compound & symmetry & method & shear modulus μ [GPa] & elastic modulus (E) [GPa] \\
\hline
monoclinic C$_{18}$La$_5$Sr$_4$ & C2/m, #12 & r²SCAN & 35 & 92 \\